r²SCANh predicts that RbAuO2 (Cmcm) has a theoretical band-gap energy of 2.9 eV.